First-principles data

Formula; Space group; System; Functional; Result; measured
Cs2Rb2(N3)3Br; Pn-3; -; HSE; calculated band gap Eg 5.00 eV; -
Hf9Ca4Li2N14; P-3m1; -; r²SCAN; atomic volume 12.0 Å³ per atom; -
TlCa2; P6_3/mmc; wavelength: 300, thickness: 10; r²SCAN; "b* component in CIE L*a*b* color space 7; CIE 1976 a,b chroma 7; α_sol (flat surface) 45 %; light transmittance τv of a layer of thickness 10 nm under daylight illumination 33 %; energy width of the hyperbolic regime 0.00 eV; ΔR between polarizations at 300 nm 1 points"; -
Sn2TeI2; P-3m1; -; r²SCAN; formation energy per atom -0.41 eV atom⁻¹; -
ZrInS3Cl; P2_1/m; -; r²SCAN; "volumetric mass density 3.73 g/cm3; formation energy with respect to competing phases 45 meV per atom; cohesive energy of the solid 4.43 eV atom⁻¹"; -
BeCa2Si3N6; P1; wavelength: 1064; at 1064 nm, r2SCAN carried to HSE06's gap by Miller's rule; "effective nonlinear optical coefficient at 1064 nm maximized over phase-matching directions 1.92 pm/V; squared phase-matched non-linear coefficient over refractive index cubed at 1064 nm 0.41 pm²/V²; powder SHG coefficient at 1064 nm 1.82 pm/V; maximum second-order NLO coefficient d with the second harmonic co-polarized with the 1064 nm pump 2.84 pm/V"; -
sulvanite NbCu3Se4; P-43m; -; r²SCAN; "volumetric mass density 5.48 g/cm3; formation energy with respect to competing phases -94 meV per atom; cohesive energy of the solid 4.14 eV atom⁻¹"; -
Cu2CsSi; R-3m; -; GGA-PBEsol; resistivity of a square wire of width 8 nm at 300 K 26.2 uOhm cm; -
RhAgCs2Cl6; Fm-3m; -; r2SCAN+rVV10; "highest Γ-point phonon frequency without LO–TO splitting 307 1/cm; position of the strongest Raman peak 307 1/cm; differential Raman cross-section per unit volume of the most intense peak above 50 cm⁻¹ 11265.7 10⁻⁹ per cm and steradian; differential Raman cross-section per unit volume summed over all non-LO lines above 50 cm⁻¹ 20471.2 10⁻⁹ per cm and steradian; area fraction of the most intense Raman band among all bands above 50 cm⁻¹ (excluding longitudinal modes) 55 %"; -
TaSbO4; C2/c; -; r2SCAN+rVV10; magnetization M 0.00 μ_B/atom; -
Zr2Sc3S4; P-3m1; -; PBEsol with the coupling to phonons; electronic specific heat coefficient γ 17.13 mJ/(mol K²); -
SrMg2Hg; Cmcm; -; r²SCAN; formation energy per atom -0.32 eV atom⁻¹; -
Zr2AlC MAX phase; P63/mmc; -; GGA-PBEsol; "ρel-ph (T = 300 K, lowest-resistivity direction) 15.01 uOhm cm; ratio of the largest to the smallest principal resistivity 4.19; ρph(77 K) from Ziman's resistivity formula 2.62 uOhm cm; phonon-limited (1/ρ)(dρ/dT) at T = 300 K 0.39 % per K; Drude relaxation time at 300 K 17.0 fs; Drude plasma frequency ωp from PBEsol 3.78 eV"; -
Y3CS2; P-3m1; -; GGA-PBEsol; resistivity of a square wire of width 8 nm at 300 K 47.0 uOhm cm; -
Pb3SnS4; R3m; -; r²SCAN; atomic volume 26.6 Å³ per atom; -
TlAlCl4; I41/a; -; r²SCAN; "volumetric mass density 3.50 g/cm3; formation energy with respect to competing phases 12 meV per atom; cohesive energy of the solid 3.47 eV atom⁻¹"; -
Bi2HgPt; P4/mmm; -; r2SCAN+rVV10; atomic volume 24.9 Å³ per atom; -
ZrF4; C2/c; -; r²SCAN; "volumetric mass density 4.53 g/cm3; formation energy with respect to competing phases 6 meV per atom; cohesive energy of the solid 5.88 eV atom⁻¹"; density 4.6 g/cm³ (289 K), cohesive energy 5.85 eV per atom (heats of formation)
cubic ZrO2; -; -; r2SCAN+rVV10; formation energy per atom -3.76 eV atom⁻¹; ZrO2 (phase not stated): formation enthalpy -1097 kJ/mol (298 K)
Rb6SeI; Amm2; -; r²SCAN; calculated band gap Eg 0.00 eV; -
BiIn5Pt3; P3m1; -; r2SCAN+rVV10; "α_sol (flat surface) 30 %; intermediate-to-maximum principal plasma frequency ratio 1"; -
defect chalcopyrite HgAl2Se4; I-4; -; r2SCAN+rVV10 with independent particles and HSE06's gap; "high-frequency dielectric constant ε∞ in the independent-particle approximation 6.37; difference in optical absorption threshold between polarizations 0.15 eV; maximum theoretical power conversion efficiency (PCE) of a solar absorber layer 500 nm thick 12.2 %; linear absorption coefficient at a wavelength of 589 nm 0.00 per μm"; -
Sc3ZrIn2N2; P3m1; -; anisotropic Eliashberg theory in PBEsol; superconducting transition temperature from anisotropic Eliashberg theory 0.0 K; -
PbCaLi; P-6m2; -; r²SCAN; formation energy per atom -0.60 eV atom⁻¹; -